We ran r2SCAN on r2SCAN+rVV10 geometries on a surface Ta atom (bonded to 10 Ta, and to Cl and W of the adsorbate; 0.1 Å above the adsorbate-free surface's top heavy atom) beside the adsorbed product of the step WCl4* → WCl3* + Cl* (earlier: WCl5 dissociates at its bond to Cl) on Ta(110) (clean surface) (coverage 0.81 per nm²) (remark: the product may have lower forms) and found that its Ta Bader charge (ground state) is 0.31 e and its Bader charge of Ta with the core hole (hole charge included) is -0.42 e.